Computed values

When CeNb2C3 (space group P-3m1) is calculated with PBEsol, the mean atomic volume is 12 A^3/atom. We ran HSE06 on LiCu3ZnSi2S7 (space group Cc) and found that its calculated E_g (direct) is 3.06 eV, its density is 3.51 g/cm³ and its energy above the convex hull of competing phases is 2 meV atom⁻¹.